DFT results

We ran transition-state theory on HSE06-D3(BJ)//r2SCAN+rVV10 on MoCl5 adsorbed on a-SiO2 slab with 4.1 surface OH per nm² (A = 1.45 nm² per cell) (remark: not checked against measurements; one patch of a glass that a learned potential made; the slab has a lower form) and found that its Arrhenius Ea for molecular desorption at 250 °C is 1.07 eV, its base-10 logarithm of the rate constant for desorption of the intact molecule in s⁻¹ at 150 °C is 5.2, its base-10 logarithm of the rate constant for desorption of the intact molecule in s⁻¹ at 250 °C is 7.6, its base-10 logarithm of the rate constant for desorption of the intact molecule in s⁻¹ at 350 °C is 9.2 and its base-10 logarithm of the rate constant for desorption of the intact molecule in s⁻¹ at 450 °C is 10.4. We ran rev-vdW-DF2//r2SCAN+rVV10 on iPrOH adsorbed on bare monoclinic WO3(001) (undissociated, 0.92 molecules/nm²) (remark: distant slab atoms move, so it may depend on the cell's size) and found that its electronic adsorption energy ΔE_ads, exothermic negative is -1.29 eV. Measurements on Co (Fm-3m) find a mean surface energy of 1.95 J/m² (solid-vapour, near melting point). When the (11-28) surface of Co [P63/mmc] (unreconstructed, vicinal to (0001)) is calculated with LDA on rescaled PBEsol geometries (remark: not checked against measurements), the surface energy per unit area is 3.27 J m-2. When a pair made of a Hf vacancy defect and an O vacancy defect in monoclinic hafnium(IV) oxide (charge -3, spin 1/2, on the O site with 3 Hf at a mean 2.08 Å, about C1 symmetry, nucleus: Hf with 6 O at 2.04 to 2.24 Å, 3.38 Å from the atom with the most spin) is calculated with PBEsol on HSE06 geometries (remark: hardly checked against measurements for such a metal; the orbital term is left out, and may be large; the isotropic part lacks core polarization), the ¹⁷⁷Hf Fermi contact hyperfine interaction is 158 MHz and the b(¹⁷⁷Hf) in A∥ = a + 2b is 11.6 MHz. When C2H5-precovered Ru(10-15) (5.9 C2H5 per nm²) with adsorbed H2 (in-plane cell area 1.35 nm²) is calculated with RPBE//rev-vdW-DF2 (remark: the same calculation in rev-vdW-DF2 missed its lab check on clean surfaces; the layer rearranges into a lower form than its reference; it may split as it lands; the search may have missed a lower arrangement of the layer), the adsorbate binding energy (negative = attractive) is 0.03 eV and the change in adsorbate binding energy from the clean surface (positive = weakened, negative = strengthened) is 0.44 eV. When interstitial O in amorphous Ga2O3 (at a site where it rests at charge 0 as a peroxide ion, with O bonded to Ga at 1.93 Å, Ga at 1.96 Å, and O bonded to Ga at 2.03 Å, Ga at 2.12 Å) is calculated with HISS (remark: a learned potential made the glass; not checked against measurements, and a related check on crystals missed; a single hole may be bound too weakly; one site in one model; a lower form of another sort isn't counted), the trap depth Ec − Et (0/1-) is 1.55 eV, the trap depth Ec − Et (1-/2-) is 2.78 eV, the trap level Et − Ev (0/1-) is 2.94 eV and the trap level Et − Ev (1-/2-) is 1.71 eV. We ran scalar-relativistic ωB97M-V on an isolated neutral C–As atom pair (lowest state found, referenced to the free atoms) (remark: not checked against measurements) and found that its interatomic potential at 0.9 Å is 52.75 eV, its interatomic potential at 1 Å is 30.66 eV, its interatomic potential at 1.1 Å is 16.20 eV, its interatomic potential at 1.2 Å is 7.011 eV, its interatomic potential at 1.3 Å is 1.414 eV and its interatomic potential at 1.4 Å is -1.788 eV. When interstitial H near the interface of SiO2 on Si0.5Ge0.5(001) strained to Si (0.4 Å into the amorphous SiO2 from interface 1, bonded to 1 Si at charge +1, bonded to 1 Si at charge -1) is calculated with HSE06 (remark: one site in one model), the net spin magnetic moment in charge state -1 is 0.00 μB, the H–Si bond length, the shortest bond of the H atom, in charge state -1 is 1.483 Å and the Q(H) from IAO analysis, charge state -1 is -0.16 e. When the monocation [VOF(H2O)4]⁺ in water solution (distorted octahedral, S = 1/2) is calculated with ωB97M-V/SMD//B3LYP-D4 with no outer waters, the vanadium–fluorine Wiberg bond order (WBO) is 0.58, the Wiberg bond order between V and the oxo ligand is 2.09, the lowest V–OH2 Wiberg bond index is 0.16 and the highest Wiberg bond index (WBI) between V and a coordinated water molecule is 0.33. When Ir on Ti's site in anatase TiO2 [I41/amd] is calculated with r2SCAN with HSE06 band edges (remark: spin-orbit coupling matters here, and is left out; less sure for a partly filled d or f shell; the host's gap is unsure), the trap level Et − Ev (4+/3+) is 0.58 eV, the trap depth Ec − Et (4+/3+) is 3.06 eV, the trap level Et − Ev (3+/2+) is 0.91 eV, the trap depth Ec − Et (3+/2+) is 2.72 eV, the trap level Et − Ev (2+/1+) is 1.73 eV and the trap depth Ec − Et (2+/1+) is 1.90 eV. When an O atom (bonded to 2 Ga and 1 Zn; 3.53 Å from the defect) at interstitial H (charge +1; as a hydroxyl; nearest metals Ga at 2.5 Å, Zn at 2.5 Å, Zn at 2.5 Å, Zn at 2.6 Å and Ga at 3.0 Å) in amorphous InGaZnO4 is calculated with r²SCAN (remark: not checked against measurements; a learned potential made the glass; without the cell's charged background, about 0.2 eV higher per unit of positive charge; with the core hole its sign may differ), the initial-state chemical shift of the O 1s binding energy from its mean in the defect-free film is 0.45 eV and the O 1s binding energy shift in the initial-state approximation, relative to the same atom without the defect is -0.02 eV. We ran r2SCAN+rVV10//rev-vdW-DF2 on CF2C(O)CC(CF3)O on the Al-terminated (001) surface of θ-phase CuAl2 (remark: the same calculation in rev-vdW-DF2 missed its lab check) and found that its E_form using H2O, CH4, HF and H2 gases as references is 8.23 eV. When complex of one Ca atom on an Si site and one Si vacancy in CaSi2 (calcium disilicide) [R-3m] is calculated with PBEsol (remark: not checked against measurements), the binding energy for Si vacancy and Ca on Si's site (positive means attraction) is 2.09 eV. We ran RPBE//rev-vdW-DF2 on SiH2I* → SiH2* + I* on Mo(110) (remark: the saddle is mainly another motion than the bond's breaking) and found that its activation barrier relative to the adsorbed reactant is 0.50 eV. When O-deficient site (V_O) with 2 H added, close to the a-HfO2/a-In2O3 interface (2.4 Å from interface 1 on the amorphous In2O3 side) is calculated with HSE06 (remark: one site in one model; one charge is only metastable; the glass itself may hold the carrier; the passivant doesn't stay bonded at the defect; a nearby site is lower; a lower state of another sort isn't counted; this method missed its lab check), the ε(+4/+2) − E_VBM, a-In2O3 is 2.22 eV. We ran PBEsol on SnIrZr [P-62m] (at the r2SCAN equilibrium geometry) and found that its resistivity–mean free path product for transport along a, constant-λ approximation is 359 ×10⁻¹⁶ Ω m², its c-axis ρ₀λ figure of merit in the constant-mean-free-path approximation is 14.3 ×10⁻¹⁶ Ω m² and its ρλ product (constant mean free path, from the direction-averaged conductivity) is 39.8 ×10⁻¹⁶ Ω m². When gaseous Mo(MeCp) (name: (methylcyclopentadienyl)molybdenum) is calculated with r2SCAN-D4//ωB97X-D3(BJ), the IE_v is 6.06 eV and the adiabatic ionization energy is 5.72 eV. When wurtzite AlN containing 33.3 at.% scandium relative to total cations ((0001)-oriented film at +2% biaxial strain, single Al32Sc16N48 special quasirandom structure) is calculated with LDA (remark: the same calculation in HSE06 missed its lab check), the calculated electronic band gap (counting any defect levels) is 2.52 eV. When the reaction In(CH3)3(g) → In(CH3)2* + CH3* (dissociative adsorption; In(CH3)2 goes to the N atom and CH3 to the Al atom) at two bonded surface atoms (bare Al and bare N) on bare AlN(10-10) (A = 1.23 nm² per surface cell) is calculated with r2SCAN+rVV10 (remark: this method missed its lab check on barriers; a lower path may exist; no saddle was found), the E_act, measured from the start of the reaction coordinate is 0.00 eV. We ran PBE0-D3(BJ)//ωB97X-D3(BJ) on dissociative electron attachment to gas-phase PF2Br yielding PF2⁻ + Br (remark: not checked against measurements) and found that its thermochemical threshold Eth(0 K) is 2.34 eV. We ran LDA on cation–anion codoped Pca2₁ Hf0.5Zr0.5O2 (Al on 12.5% of cation sites, F on 6.25% of anion sites) (fully relaxed (zero stress), one Hf14Zr14Al4O60F4 SQS realization, single ferroelectric domain, Voigt axes 1 ∥ long lattice vector and 3 ∥ P counted from fluorite) (remark: not checked against measurements; a more distorted form of the stress-free polar phase is lower) and found that its C44 is 79 GPa, its C55 is 57 GPa and its C66 is 101 GPa. When dissociative electron attachment to gas-phase SiH3(OH) yielding SiH2(OH)⁻ + H is calculated with r2SCAN-D4//ωB97X-D3(BJ) (remark: not checked against measurements), the thermochemical threshold Eth(0 K) is 2.73 eV. We ran ωB97M-V/SMD//B3LYP-D4 on Ge-Si bond breaking by H3PO4(aq) in SiGe modeled as a Ge(SiH3)(OH)2-SiH3 cluster (microsolvated by 3 additional H2O, c(etchant) = 1 mol/L, direct path without an adduct) (remark: this method missed its lab check) and found that its Gibbs free energy of the reactant complex relative to the separated reactants at 25 °C is 14.8 kJ mol⁻¹, its ΔG(INT) relative to isolated reactants (bond cleaved, new group on central atom, T = 25 °C) is 151.1 kJ mol⁻¹, its G(TS2, 2 H transfers) − G(separated reactants) at 25 °C is 158.8 kJ mol⁻¹ and its Gibbs free energy of the product complex relative to the separated reactants at 25 °C is -15.3 kJ mol⁻¹. When antipolar o-Hf0.5Zr0.5O2 (Pbca) with 6.25% Al cation substitution compensated by 1.56% vacancies on the O sublattice (epitaxially strained to the (111) plane of the polar phase at +1% biaxial strain, in its own lowest-energy orientation, single Hf15Zr15Al2O63 SQS) is calculated with r2SCAN+rVV10, the mean net Bader charge of Al is 2.59 e, the mean net Bader charge of Hf is 2.73 e, the mean net Bader charge of Zr is 2.68 e and the mean net Bader charge of O is -1.37 e. We ran PBEsol on HSE06 geometries on a pair made of a substitutional Al atom and a substitutional Al atom in elemental silicon-I (charge -1, spin 1/2, about D3d symmetry, nucleus: Si with 4 Si at 2.35 to 2.36 Å, 7.59 Å from the atom with the most spin, mean of 6 alike) and found that its spin-up minus spin-down electron count in the atom's Voronoi cell is 0.007 electrons. We ran harmonic transition-state theory on optB88-vdW//rev-vdW-DF2 on the reaction CH3OH* → CH3* + OH* on Si-terminated CoSi2(111) (remark: the same calculation in rev-vdW-DF2 missed its lab check on barriers) and found that its log10(k1/s⁻¹), forward step, T = 200 °C is 4.3, its log10(k1/s⁻¹), forward step, T = 300 °C is 6.0, its log10(k1/s⁻¹), forward step, T = 400 °C is 7.3, its lg(k_rev/s⁻¹) at 300 °C, site-normalised, unit coverages is -6.0 and its common logarithm of the reaction probability per molecule striking the surface from the gas at 300 °C is -5.6. When Ir3Ge7 [Im-3m] (at the r2SCAN equilibrium geometry) is calculated with r2SCAN+SOC + Boltzmann transport with a constant mean free path (remark: not checked against measurements), the orbital contribution to the transverse MR ratio (3-axis avg., B·λ = 100 T·nm) is 2.1 %, the orbital contribution to the transverse MR ratio (3-axis avg., B·λ = 1000 T·nm) is 130 %, the longitudinal orbital magnetoresistance Δρ/ρ at Bℓ = 100 T nm, averaged over three axes is 0.20 % and the longitudinal orbital magnetoresistance Δρ/ρ at Bℓ = 1000 T nm, averaged over three axes is 2.6 %. We ran r2SCAN-D4//ωB97X-D3(BJ) on the gas-phase electron–BH(NH2) collision process yielding the B(NH2)⁺ fragment ion, a neutral H atom and 2 free electrons (remark: not checked against measurements) and found that its thermochemical threshold Eth(0 K) is 11.91 eV. We ran r²SCAN on the O2 interstitial in amorphous In-Zn oxide with a cation ratio of In:Zn = 2:1 (at a site beside a void where it rests at charge 0 as a triplet O2 molecule, with O bonded to no metal, and O bonded to Zn at 2.27 Å, Zn at 2.45 Å, Fermi level at the conduction band minimum, against O2 gas) (remark: a learned potential made the glass; not checked against measurements, and a related check on crystals missed; without dispersion; one site in one model; in a larger cell the conduction band may take its electrons) and found that its energy of formation for charge state -1 is 0.64 eV. We ran HSE06 on r2SCAN+rVV10 geometries on a bilayer of WSSe (S-W-Se from the bottom) on MoSSe (Se-Mo-S from the bottom) in AbA CbC stacking (stacking written from the bottom layer up, anion sites capitalized, lattice mismatch fully accommodated by strain) (remark: not checked against measurements) and found that its absolute Γ-point VBM position (referenced to the vacuum above) is -5.026 eV, its layer 1 character of the valence-band maximum (bottom layer = 1) is 42 %, its layer 2 character of the valence-band maximum (bottom layer = 1) is 58 %, its CB edge position (K point) vs. top vacuum level is -3.646 eV, its layer-projected weight of the conduction band minimum (CBM) on layer 1 from the bottom is 100 % and its layer-projected weight of the conduction band minimum (CBM) on layer 2 from the bottom is 0.00 %. When an O atom (bonded to 1 In and 2 Ga; 2.73 Å from the defect) at an O vacancy holding two H (charge +2; as one H on metal and a hydroxyl; the missing O was bonded to 2 In, 1 Ga and 1 Zn; nearest metals Ga at 1.7 Å, In at 2.2 Å, Zn at 2.6 Å, In at 2.7 Å and Ga at 3.7 Å) in amorphous In-Ga-Zn oxide (In:Ga:Zn = 1:3:2) is calculated with r²SCAN (remark: such values missed their lab check; a learned potential made the glass), the ¹⁷O NMR quadrupolar coupling parameter C_Q is 3.89 MHz and the asymmetry parameter of the nuclear quadrupole interaction is 0.59. We ran r2SCAN-D4//ωB97X-D3(BJ) on the gas-phase ligand exchange Rh(acac)(cod) + AlH3 → RhH(cod) + AlH2(acac) (acac: acetylacetonate, cod: 1,5-cyclooctadiene) (remark: not checked against measurements) and found that its enthalpy change of the reaction at 298 K is -76.7 kJ mol⁻¹.